Simulation summary

amorphous In-Ga-Zn oxide (In:Ga:Zn = 2:1:1), O atom (neighbours Zn at 1.98 Å (which has 5 O), In at 2.02 Å (5 O), In at 2.15 Å (6 O); 3.02 Å from the defect) at an O vacancy (charge 0; the missing O was bonded to 2 In and 1 Ga; nearest metals Ga at 1.6 Å, In at 1.9 Å, In at 2.6 Å, Zn at 2.7 Å and Zn at 2.9 Å) by LAK with a full core hole on r2SCAN geometries (remark: such values missed their lab check; a learned potential made the glass) → defect-induced shift of the same atom's O K-edge onset -0.48 eV, shift of the intensity-weighted mean energy of the O K-edge absorption vs. the same atom with the defect absent -0.07 eV
bare AlN(10-10), Si atom (in C2H7Si; bonded to H and 2 C, and to N of the surface) of reacted SiHMe3 (split into C2H7Si (on Al and N) and CH3 (on Al)), coverage 1.08 per nm² by r2SCAN ΔSCF on r2SCAN+rVV10 geometries (remark: not checked against measurements; other products may be lower) → core-level Si 2p3/2 binding-energy shift (relative to Si bonded to H and 3 C in gaseous SiHMe3) 0.16 eV, initial-state part of the Si 2p3/2 shift (relative to Si bonded to H and 3 C in gaseous SiHMe3) 1.64 eV, final-state (screening) part of the Si 2p3/2 shift (relative to Si bonded to H and 3 C in gaseous SiHMe3) -1.48 eV
missing oxygen atom in amorphous In-Ga-Zn oxide with In, Ga and Zn in the atomic ratio 2:1:3, Fermi level at the conduction band edge, relative to ½O2 by HSE06 (relaxed in HSE06) (remark: a learned potential made the glass; not checked against measurements) → σEf at the most stable site, over samples, q = +2 0.38 eV, σEf at the most stable site, over samples, q = 0 0.14 eV
single Ti atom adsorbed on monolayer 1T-HfS2 by HSE06//r2SCAN+rVV10 (remark: the same calculation in r2SCAN+rVV10 missed its lab check on barriers; the program warned about an electronic state; may depend on the cell and k-mesh) → minimum activation energy for surface diffusion by hopping 0.918 eV
ZrO2 (polar orthorhombic Pca2₁) doped with Sc on 6.25% of the cation sublattice and charge-balanced by vacancies on 1.56% of O sites, Zr30Sc2O63 SQS (one configuration), (111) film strained biaxially by -2%, collective polarization reversal, anions crossing the cation planes, Pbcm-mediated by r²SCAN (remark: the same calculation in r2SCAN+rVV10 missed its lab check; real films switch at far lower fields) → intrinsic coercive field from the maximum slope of the switching path, forward 14.6 MV/cm, intrinsic coercive field from the maximum slope of the switching path, backward 14.1 MV/cm
O guest atom in an interstitial hole of the asymmetric 70° (10 -6 -4 1)/(8 -6 -2 -9) grain boundary of A3 (hcp) Ru, site at rank 2 of 137 in descending stability according to a machine-learned interatomic potential, solute atoms per area 0.99 nm⁻² by RPBE (remark: not checked against measurements) → segregation energy, E_seg = E(segregated) − E(most stable site in bulk Ru) -2.31 eV
formation of H2O and SiH2(OH)(OSiH2F) from H2O2 and SiH2(OH)(SiH2F) in aqueous solution, 1 M undissociated species in pure water, implicit solvent only by r2SCAN-D4/SMD//B3LYP-D4 (remark: checked against only a few measurements) → change in Gibbs energy on reaction at 25 °C -560.9 kJ/mol
SiI2CH2CHCH2 adsorbed on Si-terminated PtSi(011) (axes b < a < c) by rev-vdW-DF2 (remark: this method missed its lab check) → formation energy (gas-phase reference states: CH4, SiH4, HI, H2) -1.07 eV
WSi2 (tungsten disilicide) (I4/mmm), (103) slab, 16.2 Å slab model of the C11b structure, cut across an interlayer gap of 2.00 Å, tungsten and silicon terminating both faces, geometry optimized in a (1×1) cell by r²SCAN → workfunction 4.6 eV; vs expt.: WSi2 (I4/mmm): work function 4.7 eV (approximate mid-value of reported values)
hydroxylated (111)-oriented slab of bixbyite Y2O3 with 3.1 bridged OH groups per nm², Cl atom (in Cl3Hf; bonded to Hf; accepting an H bond from O) of the adsorbed product of the step O-H* + HfCl4 → O-HfCl3* + HCl, adsorbate coverage of 0.52 per nm² by r2SCAN ΔSCF on r2SCAN+rVV10 geometries (remark: not checked against measurements; the product may have lower forms) → Cl 2p3/2 binding energy shift relative to Cl bonded to Hf in gas-phase HfCl4 -3.12 eV, Cl 2p3/2 CLS in the initial-state approximation, relative to Cl bonded to Hf in isolated HfCl4 molecules -2.20 eV, Cl 2p3/2 core-level shift minus its initial-state part, relative to Cl bonded to Hf in gas-phase HfCl4 -0.92 eV
Ag2ScAl (Fm-3m), r²SCAN geometry by PBEsol + Boltzmann transport with a constant relaxation time (remark: the same calculation in r2SCAN missed its lab check on Hall coefficients for a constant mean free path) → ordinary low-field Hall coefficient RH at 295 K (negative for electrons) 0.423 ×10⁻¹⁰ m³/C
gas-phase dissociative ionization e⁻ + SnMe3Ph → SnMe3⁺ + Ph + 2 e⁻ by PBE0-D3(BJ)//ωB97X-D3(BJ) (remark: not checked against measurements) → thermodynamic energy threshold E_thr at 0 K 9.59 eV